1. Mg3Au2Zn2 (Cmmm): DFT-PBEsol (remark: without LO-TO splitting) maximum zone-center phonon frequency (no LO-TO splitting) 296 1/cm
2. Co2NiGa3 (P-3m1): SevenNet-0 (machine-learned potential) (remark: without LO-TO splitting) maximum zone-center phonon frequency (no LO-TO splitting) 231 1/cm
3. Ru2Ir3Zn (P4/mmm): DFT-PBEsol (remark: without LO-TO splitting) maximum zone-center phonon frequency (no LO-TO splitting) 258 1/cm
4. Zr4Al (I4/m): MACE-MPA-0 (machine-learned potential) (remark: without LO-TO splitting) maximum zone-center phonon frequency (no LO-TO splitting) 177 1/cm
5. Ta3W2Mo (P2/m): MACE-MPA-0 (machine-learned potential) (remark: without LO-TO splitting) maximum zone-center phonon frequency (no LO-TO splitting) 205 1/cm
6. RuPtNiAl3 (P4mm): PET-OMat-S (machine-learned potential) (remark: without LO-TO splitting) maximum zone-center phonon frequency (no LO-TO splitting) 398 1/cm
7. MoRuNi (P21/m): PET-OMat-S (machine-learned potential) (remark: without LO-TO splitting) maximum zone-center phonon frequency (no LO-TO splitting) 238 1/cm
8. Ta2NiSi2 (C2/m): MACE-MPA-0 (machine-learned potential) (remark: without LO-TO splitting) maximum zone-center phonon frequency (no LO-TO splitting) 471 1/cm